Relaxed structures from a DFT study of a regular Ge-Ge bond near the interface of GeO2 on Ge(001) (model 2)

They can include metastable forms and reference structures, such as a clean host or a free molecule. Learned potentials proposed many of the starting structures, and made any amorphous part.

A periodic cell (Ge124H4O64, charge +2), relaxed in r2SCAN:
192
Lattice="11.3532 0 0 0 11.3532 0 -0.3471 0.6245 28.2975" pbc="T T T"
O 11.111 2.549 0.058
Ge 4.561 4.319 0.063
O 6.191 8.201 0.094
Ge 7.64 1.677 0.158
O 0.655 8.389 0.189
O 3.935 9.78 0.307
O 9.863 10.181 0.873
O 9.533 4.523 1.026
Ge 5.175 8.971 1.313
Ge 2.889 5.661 1.447
Ge 5.854 2.833 1.522
Ge 8.385 5.736 1.639
Ge 11.059 9.027 1.552
Ge 8.697 11.347 1.615
Ge 2.228 0.759 1.746
Ge 0.362 2.449 1.736
Ge 4.112 7.279 2.834
Ge 6.894 10.153 2.8
Ge 4.185 1.648 2.94
Ge 1.357 4.397 2.874
Ge 9.8 7.324 2.857
Ge 1.286 10.234 3.011
Ge 9.91 1.511 3.111
Ge 6.958 4.391 3.061
Ge 11.255 5.87 4.248
Ge 5.577 0.191 4.336
Ge 2.721 8.702 4.299
Ge 8.316 8.699 4.269
Ge 8.454 3.009 4.408
Ge 2.806 3.101 4.383
Ge 5.546 5.918 4.354
Ge 11.262 0.146 4.57
Ge 1.296 7.285 5.733
Ge 4.17 10.104 5.749
Ge 1.397 1.639 5.818
Ge 6.991 1.604 5.79
Ge 4.157 4.513 5.823
Ge 9.888 4.46 5.761
Ge 7.003 7.291 5.779
Ge 9.747 10.067 5.803
Ge 2.788 0.19 7.202
Ge 8.399 0.184 7.217
Ge -0.046 3.056 7.204
Ge 5.592 3.06 7.197
Ge 2.72 5.911 7.212
Ge 8.448 5.87 7.173
Ge 5.587 8.711 7.196
Ge 11.219 8.675 7.186
Ge 4.19 1.626 8.63
Ge 9.863 1.616 8.599
Ge 7.023 4.47 8.611
Ge 4.169 7.305 8.629
Ge 9.846 7.261 8.643
Ge 1.318 10.13 8.58
Ge 6.995 10.135 8.641
Ge 1.338 4.47 8.652
Ge 8.453 3.051 10.007
Ge 5.598 5.876 10.05
Ge 2.747 8.74 10.012
Ge 8.418 8.694 10.034
Ge -0.063 11.56 10.034
Ge 5.608 0.227 10.055
Ge 2.767 3.044 10.059
Ge -0.077 5.869 10.076
Ge 9.868 10.108 11.425
Ge 4.164 10.161 11.429
Ge 1.354 1.628 11.495
Ge 7.037 1.675 11.456
Ge 9.846 4.439 11.472
Ge 4.189 4.453 11.498
Ge 1.364 7.312 11.454
Ge 6.994 7.308 11.49
Ge 8.435 11.536 12.794
Ge -0.072 3.051 12.918
Ge 5.632 3.065 12.941
Ge 2.796 5.923 12.899
Ge 8.436 5.87 12.879
Ge -0.06 8.704 12.865
Ge 5.533 8.745 12.871
Ge 2.815 11.572 12.9
Ge 6.988 10.191 14.215
Ge 9.83 1.564 14.254
Ge 1.326 4.549 14.321
Ge 9.916 7.246 14.281
Ge 1.419 10.091 14.264
Ge 4.272 1.57 14.375
Ge 7.025 4.519 14.381
Ge 4.162 7.345 14.391
Ge 8.291 8.596 15.475
Ge 8.409 2.981 15.643
Ge 2.921 3.18 15.618
Ge -0.017 11.471 15.624
Ge 5.905 6.279 15.779
Ge -0.088 5.919 15.862
Ge 2.676 8.679 15.851
Ge 5.719 11.509 15.859
O 7.081 7.532 16.21
H 3.688 4.097 16.576
Ge 1.155 1.972 16.696
Ge 10.027 4.134 17.005
O 8.877 9.359 16.958
Ge 7.166 1.628 17.206
Ge 4.247 9.982 17.19
Ge 1.101 7.471 17.395
Ge 10.423 10.067 17.384
O 0.026 3.026 17.475
O 5.385 6.038 17.476
O 0.089 8.786 18.041
O 6.137 2.692 18.268
O 4.683 8.785 18.432
O 3.376 1.974 18.575
O 9.207 4.265 18.559
O 10.034 11.2 18.66
O 1.742 6.625 18.818
Ge 5.434 7.237 18.766
Ge 8.426 0.509 18.949
Ge 3.333 11.549 18.921
O 7.189 10.57 19.004
Ge 4.87 2.451 19.409
O 1.73 11.187 19.503
O 6.921 7.749 19.551
O 4.475 6.367 19.957
Ge 9.961 4.172 20.134
O 4.778 0.766 20.232
Ge 7.253 9.325 20.226
H 8.501 1.25 20.281
O 10.862 5.668 20.321
Ge 1.252 5.877 20.335
O 11.019 2.787 20.357
O 1.995 4.275 20.554
O 4.963 3.564 20.693
O 8.847 9.249 20.886
O 8.647 3.817 21.208
Ge 5.071 5.257 21.161
Ge 1.169 11.296 21.199
Ge 1.049 3.043 21.409
O 10.826 11.076 21.392
O 6.172 9.956 21.482
O 1.849 1.508 21.625
O 6.674 5.744 21.593
O 1.657 6.826 21.741
Ge 5.52 11.525 21.82
O 1.968 9.951 21.926
Ge 9.747 9.963 22.211
O 6.406 1.522 22.438
Ge 7.929 4.848 22.409
O 4.019 5.351 22.536
O 4.019 8.237 22.471
Ge 3.06 6.782 22.787
O 0.496 3.623 22.949
O 9.217 5.872 22.952
O 10.356 8.567 23.048
Ge 3.312 9.747 23
O 4.269 11.2 22.965
O 8.734 10.953 23.228
O 7.228 3.923 23.691
Ge 9.32 7.377 23.825
Ge 6.605 2.337 24.018
O 7.669 7.971 23.962
O 0.555 11.048 24.178
H 1.174 10.326 24.394
O 2.701 6.794 24.495
Ge 0.846 3.304 24.638
O 2.476 2.693 24.749
O 2.772 9.583 24.658
Ge 8.422 11.233 24.933
O 7.782 1.507 24.986
O 5.206 2.642 24.976
O 10.213 7.136 25.287
O 5.079 8.206 25.336
O -0.216 2.128 25.373
O 0.631 4.85 25.371
Ge 6.798 8.507 25.399
Ge 3.338 8.109 25.477
O 7.11 10.229 25.518
Ge 0.063 11.779 25.693
Ge 3.757 2.712 25.928
O 9.792 11.154 26.016
Ge 10.72 5.73 26.177
O 9.323 4.728 26.519
O 7.509 7.568 26.683
O 3.547 4.144 26.916
O 1.217 11.366 26.943
O 3.792 1.295 26.959
O 2.572 8.051 27.013
H 6.65 1.825 27.163
O 5.306 6.134 27.636
O 0.102 6.368 27.613
Ge 2.623 11.779 27.962
Ge 9.155 3.889 28.061
Ge 6.59 7.242 28.147
Ge 1.271 7.571 28.135

A periodic cell (Ge124H4O64, charge +2), relaxed in r2SCAN:
192
Lattice="11.3532 0 0 0 11.3532 0 -0.3471 0.6245 28.2975" pbc="T T T"
O 11.136 2.486 0.051
Ge 4.61 4.309 0.113
O 6.268 8.152 0.118
Ge 7.659 1.655 0.167
O 0.823 8.479 0.227
O 3.955 9.699 0.343
O 9.906 10.171 0.875
O 9.571 4.435 1.077
Ge 5.231 8.92 1.314
Ge 2.908 5.685 1.376
Ge 11.119 9.026 1.54
Ge 5.901 2.817 1.554
Ge 8.44 5.697 1.615
Ge 8.734 11.327 1.611
Ge 2.281 0.729 1.72
Ge 0.412 2.41 1.716
Ge 1.392 4.394 2.811
Ge 4.129 7.253 2.814
Ge 9.845 7.303 2.815
Ge 6.928 10.129 2.785
Ge 4.216 1.629 2.934
Ge 1.32 10.233 3.009
Ge 9.95 1.491 3.098
Ge 7.004 4.384 3.064
Ge 11.289 5.846 4.217
Ge 8.356 8.67 4.243
Ge 5.607 0.162 4.325
Ge 5.561 5.894 4.343
Ge 2.746 8.682 4.287
Ge 8.497 2.98 4.403
Ge 2.826 3.091 4.354
Ge 11.293 0.127 4.57
Ge 9.913 4.452 5.736
Ge 1.311 7.267 5.702
Ge 7.015 7.282 5.746
Ge 4.18 10.092 5.728
Ge 1.401 1.646 5.79
Ge 7.007 1.588 5.764
Ge 4.162 4.499 5.8
Ge 9.762 10.052 5.775
Ge 2.79 0.178 7.183
Ge 8.411 0.161 7.21
Ge -0.036 3.045 7.208
Ge 5.597 3.035 7.182
Ge 8.454 5.848 7.152
Ge 2.725 5.891 7.206
Ge 5.601 8.696 7.187
Ge 11.233 8.652 7.174
Ge 1.307 10.131 8.546
Ge 4.169 1.624 8.599
Ge 9.854 1.609 8.578
Ge 1.341 4.459 8.645
Ge 7.015 4.458 8.579
Ge 9.841 7.246 8.605
Ge 4.168 7.296 8.601
Ge 6.992 10.128 8.623
Ge 5.588 0.222 10.043
Ge 8.426 3.03 10.012
Ge 5.59 5.856 10.043
Ge 2.743 8.735 9.994
Ge 8.413 8.662 10.028
Ge -0.076 11.548 10.029
Ge 2.771 3.03 10.078
Ge -0.093 5.855 10.072
Ge 6.977 1.673 11.446
Ge 9.819 4.426 11.45
Ge 1.351 7.314 11.407
Ge 9.84 10.094 11.39
Ge 4.141 10.168 11.402
Ge 1.332 1.617 11.479
Ge 4.202 4.443 11.508
Ge 6.973 7.29 11.474
Ge -0.064 8.706 12.842
Ge 8.362 11.497 12.756
Ge -0.121 3.028 12.91
Ge 8.397 5.836 12.906
Ge 2.768 5.924 12.87
Ge 5.515 8.738 12.87
Ge 2.803 11.565 12.906
Ge 5.613 3.053 13.023
Ge 9.771 1.478 14.162
Ge 1.329 4.53 14.246
Ge 9.896 7.242 14.211
Ge 1.406 10.078 14.245
Ge 6.908 10.208 14.231
Ge 4.193 1.578 14.421
Ge 4.122 7.359 14.356
Ge 7.055 4.482 14.487
Ge 8.281 8.592 15.443
Ge -0.017 11.536 15.522
Ge 8.444 2.839 15.676
Ge 2.703 3.105 15.653
Ge 0.039 6.033 15.779
Ge 5.848 6.315 15.81
Ge 2.734 8.759 15.852
Ge 5.62 11.495 15.918
O 7.106 7.495 16.156
H 3.545 3.988 16.583
Ge 1.024 1.884 16.888
O 8.915 9.303 16.908
O 10.609 5.09 17.061
Ge 10.315 3.354 17.17
Ge 7.045 1.627 17.264
Ge 4.014 10.2 17.338
Ge 10.402 10.158 17.279
O 5.17 6.273 17.448
Ge 1.115 7.598 17.351
O 5.9 2.781 18.04
O 0.117 8.925 17.974
Ge 2.505 0.662 18.417
O 9.967 11.378 18.465
O 4.504 8.972 18.556
O 9.479 3.216 18.71
O 1.598 6.628 18.754
Ge 5.23 7.387 18.822
O 7.343 10.351 18.943
Ge 8.325 0.478 18.984
O 3.32 2.1 19.081
Ge 4.981 2.426 19.496
O 6.754 7.715 19.623
O 1.574 11.13 19.595
O 4.331 6.396 19.955
O 5.591 0.906 20.125
O 10.6 5.587 20.055
Ge 9.769 4.048 20.226
Ge 0.983 5.848 20.209
Ge 7.274 9.25 20.284
H 8.453 1.085 20.371
O 1.654 4.217 20.442
O 5.137 3.653 20.699
O 8.158 4.145 20.856
O 8.843 9.051 20.988
O 10.633 2.88 21.188
Ge 4.918 5.307 21.191
Ge 1.046 11.327 21.252
O 10.689 11.073 21.373
Ge 0.946 3.126 21.649
O 1.344 6.816 21.627
O 6.303 9.967 21.573
Ge 5.657 11.576 21.738
O 1.654 1.542 21.765
O 6.345 5.867 22.019
O 1.724 9.942 22.042
Ge 9.725 9.912 22.243
O 3.842 8.21 22.255
Ge 7.76 4.918 22.373
O 3.65 5.321 22.383
O 4.107 11.273 22.459
Ge 2.79 6.817 22.621
O 6.439 1.43 22.696
O 9.175 5.865 22.755
Ge 3.279 9.784 22.782
O 10.404 8.559 23.102
O 0.918 3.911 23.201
O 8.747 10.907 23.299
O 7.502 3.831 23.705
Ge 9.376 7.291 23.738
O 7.732 7.891 23.954
Ge 6.731 2.341 24.149
O 0.577 11.016 24.203
O 2.536 6.938 24.353
H 1.29 10.376 24.369
O 3.026 9.713 24.534
Ge 1.024 3.299 24.83
O 2.572 2.507 24.962
Ge 8.461 11.182 24.999
O 5.374 2.813 25.138
O 10.349 6.93 25.12
O 7.837 1.458 25.165
O -0.162 2.115 25.343
O 5.12 8.039 25.307
Ge 3.367 8.161 25.311
Ge 6.83 8.434 25.353
O 7.148 10.149 25.558
Ge 0.111 11.77 25.699
O 0.823 4.722 25.8
Ge 3.911 2.657 26.05
O 9.856 11.128 26.069
Ge 10.791 5.688 26.228
O 9.359 4.729 26.561
O 7.557 7.513 26.656
O 2.568 8.118 26.854
O 1.321 11.389 26.922
O 3.571 4.067 27.037
O 3.991 1.232 27.08
H 6.654 1.772 27.197
O -0.006 6.566 27.629
O 5.369 6.082 27.654
Ge 1.333 7.633 28.029
Ge 2.714 11.729 27.96
Ge 9.186 3.842 28.063
Ge 6.656 7.196 28.117

A periodic cell (Ge124H4O64, charge +2), relaxed in r2SCAN:
192
Lattice="11.3532 0 0 0 11.3532 0 -0.3471 0.6245 28.2975" pbc="T T T"
Ge 4.584 4.31 0.033
O 6.134 8.18 0.03
Ge 7.652 1.686 0.146
O 11.112 2.557 0.05
O 0.628 8.329 0.151
O 3.952 9.807 0.277
O 9.869 10.168 0.845
O 9.548 4.563 0.981
Ge 5.173 8.969 1.285
Ge 5.849 2.82 1.508
Ge 2.92 5.645 1.455
Ge 11.062 9.007 1.522
Ge 8.39 5.741 1.644
Ge 8.708 11.339 1.591
Ge 2.221 0.762 1.734
Ge 0.358 2.454 1.729
Ge 4.124 7.282 2.827
Ge 6.896 10.145 2.772
Ge 4.178 1.637 2.929
Ge 1.358 4.39 2.868
Ge 9.803 7.323 2.855
Ge 6.954 4.383 3.043
Ge 1.285 10.222 2.982
Ge 9.907 1.507 3.095
Ge 11.249 5.862 4.24
Ge 5.568 0.173 4.315
Ge 5.548 5.912 4.342
Ge 2.713 8.694 4.284
Ge 8.306 8.693 4.255
Ge 8.441 2.997 4.393
Ge 2.791 3.08 4.377
Ge 11.257 0.132 4.543
Ge 9.869 4.452 5.749
Ge 1.285 7.279 5.717
Ge 4.156 10.095 5.738
Ge 1.375 1.617 5.817
Ge 6.972 1.594 5.768
Ge 4.142 4.502 5.793
Ge 6.995 7.286 5.774
Ge 9.736 10.066 5.775
Ge 2.771 0.167 7.202
Ge 8.384 0.177 7.186
Ge -0.079 3.042 7.197
Ge 5.564 3.051 7.167
Ge 2.703 5.889 7.181
Ge 8.431 5.861 7.172
Ge 5.566 8.699 7.189
Ge 11.196 8.67 7.157
Ge 4.168 1.625 8.613
Ge 9.816 1.608 8.594
Ge 1.314 4.462 8.628
Ge 6.977 4.459 8.59
Ge 4.141 7.272 8.603
Ge 9.835 7.268 8.627
Ge 1.287 10.1 8.572
Ge 6.986 10.136 8.614
Ge 5.606 0.234 10.023
Ge 2.73 3.033 10.04
Ge 8.377 3.039 9.996
Ge 5.556 5.857 10.045
Ge 2.698 8.665 9.99
Ge 8.393 8.695 10.015
Ge -0.097 11.549 10.01
Ge -0.089 5.875 10.053
Ge 4.152 10.112 11.309
Ge 9.782 4.466 11.396
Ge 9.838 10.106 11.412
Ge 1.307 1.621 11.469
Ge 6.973 1.683 11.494
Ge 4.131 4.441 11.504
Ge 1.356 7.249 11.507
Ge 6.965 7.303 11.462
Ge 11.187 3.095 12.826
Ge -0.089 8.689 12.847
Ge 5.483 8.738 12.812
Ge 2.816 11.492 12.76
Ge 8.431 11.566 12.79
Ge 8.404 5.879 12.853
Ge 5.509 3.062 12.993
Ge 2.754 5.827 13.013
Ge 6.935 10.199 14.131
Ge 9.84 1.599 14.222
Ge 1.399 10.101 14.182
Ge 9.895 7.242 14.276
Ge 4.078 1.51 14.352
Ge 1.226 4.404 14.397
Ge 6.965 4.562 14.36
Ge 4.171 7.356 14.405
Ge 0.364 0.542 15.442
Ge 8.333 8.719 15.404
Ge 2.136 2.417 15.565
Ge 8.35 3.007 15.579
Ge 6.006 6.408 15.797
Ge 2.651 8.713 15.819
Ge 5.626 11.496 15.757
Ge -0.147 5.904 15.892
O 7.197 7.656 16.297
O 9.061 9.883 16.561
H 2.498 2.755 17.002
Ge 9.879 4.163 17.023
Ge 7.012 1.679 17.082
Ge 10.643 10.401 17.132
Ge 4.25 9.988 17.166
O 11.096 2.92 17.437
Ge 1.029 7.564 17.363
O 5.464 6.094 17.475
O 0.038 8.978 17.892
O 6.029 2.797 18.146
O 4.761 8.83 18.429
O 10.058 11.605 18.42
Ge 0.278 1.692 18.592
O 9.058 4.358 18.605
Ge 8.292 0.552 18.791
O 1.622 6.74 18.845
Ge 5.485 7.274 18.77
O 7.399 10.385 18.845
O 3.343 1.985 18.863
Ge 3.483 11.542 18.98
Ge 4.926 2.514 19.441
O 6.974 7.713 19.598
O 2.23 10.758 19.897
O 4.523 6.395 19.962
O 5.098 0.783 20.13
Ge 9.86 4.268 20.136
H 8.36 1.195 20.184
O 10.988 2.829 20.233
Ge 7.393 9.29 20.202
O 10.821 5.697 20.391
Ge 1.211 5.947 20.353
O 1.91 4.312 20.598
O 5.056 3.617 20.738
O 8.98 9.202 20.875
Ge 5.117 5.319 21.197
O 8.685 3.816 21.314
O 10.958 11.003 21.286
Ge 1.016 3.037 21.425
Ge 1.327 11.198 21.361
O 1.855 1.522 21.505
O 6.365 10.001 21.454
O 6.719 5.78 21.676
O 1.664 6.898 21.736
Ge 5.682 11.559 21.759
Ge 9.838 9.974 22.193
O 6.523 1.552 22.443
O 4.067 8.331 22.436
Ge 7.962 4.88 22.505
O 4.017 5.443 22.536
O 1.856 9.983 22.463
Ge 3.079 6.895 22.773
O 4.299 11.287 22.758
O 0.3 3.416 22.941
O 9.288 5.883 23.002
O 10.442 8.607 23.087
Ge 3.457 9.817 23.132
O 8.826 10.988 23.193
O 7.259 3.951 23.779
Ge 9.405 7.408 23.852
Ge 6.635 2.348 24.034
O 7.748 7.971 23.964
H 1.008 10.494 24.164
O 0.487 11.308 24.159
O 2.659 6.994 24.46
Ge 0.796 3.292 24.642
O 2.455 2.754 24.675
O 3.165 9.754 24.849
O 5.167 2.59 24.897
Ge 8.439 11.224 24.899
O 7.806 1.498 24.993
O 0.589 4.914 25.176
O 10.254 7.197 25.341
O 5.192 7.976 25.319
Ge 6.864 8.474 25.403
O 7.101 10.218 25.429
Ge 3.459 8.148 25.537
O -0.203 2.199 25.563
Ge 0.033 11.822 25.77
Ge 3.734 2.729 25.874
O 9.776 11.138 26.027
Ge 10.761 5.745 26.157
O 9.369 4.737 26.49
O 7.591 7.61 26.728
O 3.734 1.31 26.896
O 3.568 4.168 26.857
O 1.195 11.314 26.964
H 6.654 1.847 27.147
O 2.659 8.03 27.052
O 5.38 6.086 27.62
O 0.244 6.278 27.575
Ge 9.167 3.91 28.039
Ge 2.615 11.788 27.951
Ge 6.609 7.248 28.15
Ge 1.318 7.553 28.14

A periodic cell (Ge124H4O64, charge +2), relaxed in HSE06:
192
Lattice="11.3532 0 0 0 11.3532 0 -0.3471 0.6245 28.2975" pbc="T T T"
O 11.119 2.553 0.092
Ge 4.579 4.318 0.08
O 6.213 8.202 0.14
Ge 7.658 1.686 0.181
O 0.657 8.363 0.222
O 3.962 9.809 0.339
O 9.856 10.17 0.902
O 9.54 4.535 1.041
Ge 5.186 8.978 1.336
Ge 2.898 5.66 1.446
Ge 5.866 2.835 1.54
Ge 11.061 9.025 1.565
Ge 8.703 11.344 1.63
Ge 8.397 5.744 1.655
Ge 2.239 0.764 1.771
Ge 0.373 2.449 1.763
Ge 4.112 7.283 2.841
Ge 6.897 10.159 2.817
Ge 1.367 4.402 2.885
Ge 9.806 7.33 2.876
Ge 4.197 1.656 2.958
Ge 1.287 10.235 3.022
Ge 9.915 1.509 3.127
Ge 6.966 4.399 3.074
Ge 11.263 5.874 4.257
Ge 2.723 8.704 4.308
Ge 8.319 8.706 4.281
Ge 5.583 0.196 4.351
Ge 8.46 3.012 4.417
Ge 2.815 3.107 4.392
Ge 5.548 5.925 4.36
Ge 11.268 0.147 4.583
Ge 1.301 7.288 5.741
Ge 1.405 1.643 5.821
Ge 6.998 1.609 5.8
Ge 4.165 4.519 5.831
Ge 9.896 4.463 5.766
Ge 7.007 7.294 5.784
Ge 4.173 10.105 5.755
Ge 9.75 10.069 5.812
Ge 2.794 0.193 7.203
Ge 8.404 0.187 7.223
Ge -0.04 3.058 7.206
Ge 5.597 3.064 7.202
Ge 2.725 5.915 7.217
Ge 8.454 5.872 7.175
Ge 5.592 8.714 7.199
Ge 11.222 8.677 7.191
Ge 4.194 1.629 8.631
Ge 9.87 1.619 8.6
Ge 7.03 4.473 8.612
Ge 4.175 7.307 8.63
Ge 9.85 7.261 8.645
Ge 1.321 10.134 8.578
Ge 6.999 10.136 8.643
Ge 1.343 4.472 8.653
Ge 8.459 3.053 10.005
Ge 5.603 5.878 10.047
Ge 2.751 8.745 10.005
Ge 8.421 8.695 10.034
Ge -0.059 11.563 10.032
Ge 5.613 0.23 10.053
Ge 2.771 3.045 10.057
Ge -0.072 5.87 10.075
Ge 7.042 1.677 11.45
Ge 1.374 7.315 11.445
Ge 9.873 10.11 11.418
Ge 4.168 10.162 11.423
Ge 1.357 1.629 11.492
Ge 9.853 4.439 11.47
Ge 4.195 4.453 11.492
Ge 6.998 7.308 11.487
Ge 8.439 11.539 12.785
Ge -0.068 3.051 12.916
Ge 5.636 3.065 12.931
Ge 2.804 5.929 12.888
Ge 8.441 5.868 12.87
Ge -0.052 8.708 12.852
Ge 5.533 8.744 12.863
Ge 2.819 11.573 12.891
Ge 9.831 1.563 14.248
Ge 6.991 10.19 14.201
Ge 1.337 4.556 14.309
Ge 9.925 7.249 14.26
Ge 1.427 10.088 14.252
Ge 4.278 1.568 14.363
Ge 7.027 4.518 14.368
Ge 4.167 7.345 14.388
Ge 8.299 8.594 15.452
Ge 8.407 2.982 15.636
Ge 2.939 3.193 15.601
Ge -0.016 11.466 15.608
Ge -0.083 5.924 15.84
Ge 5.92 6.277 15.765
Ge 2.673 8.674 15.844
Ge 5.719 11.506 15.842
O 7.108 7.514 16.175
Ge 1.138 2.001 16.637
H 3.693 4.093 16.585
O 8.893 9.368 16.918
Ge 10.028 4.147 16.984
Ge 7.159 1.625 17.195
Ge 4.251 9.978 17.175
O 0.019 3.032 17.444
Ge 1.094 7.466 17.389
Ge 10.426 10.068 17.37
O 5.417 6.037 17.46
O 0.087 8.786 18.011
O 6.114 2.669 18.253
O 4.707 8.768 18.386
O 9.225 4.318 18.535
O 3.365 1.945 18.551
O 10.026 11.208 18.63
O 1.7 6.61 18.815
Ge 5.446 7.228 18.75
Ge 8.42 0.502 18.932
Ge 3.34 11.53 18.915
O 7.2 10.558 18.992
Ge 4.846 2.442 19.386
O 1.76 11.141 19.515
O 6.913 7.75 19.555
O 4.48 6.36 19.928
Ge 9.936 4.2 20.122
O 4.766 0.765 20.216
Ge 7.249 9.324 20.218
H 8.495 1.25 20.259
Ge 1.222 5.887 20.344
O 10.982 2.816 20.351
O 10.837 5.682 20.351
O 1.945 4.284 20.574
O 4.919 3.569 20.651
O 8.832 9.262 20.889
Ge 5.042 5.249 21.139
O 8.611 3.841 21.171
Ge 1.164 11.28 21.19
Ge 1.007 3.039 21.406
O 10.828 11.053 21.397
O 6.165 9.971 21.453
O 1.81 1.506 21.584
O 6.636 5.718 21.597
O 1.654 6.839 21.732
Ge 5.506 11.528 21.803
O 1.946 9.955 21.956
Ge 9.743 9.951 22.213
O 6.389 1.511 22.439
Ge 7.902 4.837 22.399
O 3.991 5.359 22.507
O 4.002 8.243 22.474
Ge 3.048 6.789 22.782
O 9.179 5.863 22.946
O 4.254 11.196 22.934
O 0.46 3.563 22.96
O 10.327 8.542 23.034
Ge 3.302 9.749 23.002
O 8.758 10.936 23.252
O 7.231 3.896 23.678
Ge 9.3 7.359 23.82
Ge 6.596 2.323 24.014
O 7.656 7.951 23.979
O 0.574 11.03 24.245
O 2.707 6.808 24.488
H 1.226 10.342 24.463
Ge 0.84 3.293 24.646
O 2.797 9.587 24.664
O 2.479 2.728 24.759
Ge 8.422 11.226 24.945
O 7.762 1.485 24.978
O 5.196 2.622 24.965
O 0.605 4.848 25.341
O 10.184 7.114 25.279
O -0.189 2.12 25.414
O 5.08 8.197 25.362
Ge 6.796 8.496 25.41
Ge 3.342 8.109 25.48
O 7.121 10.21 25.518
Ge 0.063 11.773 25.738
Ge 3.761 2.718 25.931
O 9.785 11.168 26.031
Ge 10.716 5.727 26.172
O 9.338 4.721 26.548
O 7.504 7.576 26.701
O 3.591 4.142 26.928
O 3.765 1.304 26.957
O 2.561 8.059 27.004
O 1.203 11.379 27.001
H 6.677 1.842 27.177
O 0.122 6.37 27.587
O 5.323 6.142 27.683
Ge 2.631 11.785 27.986
Ge 9.175 3.897 28.092
Ge 1.276 7.566 28.131
Ge 6.603 7.251 28.169
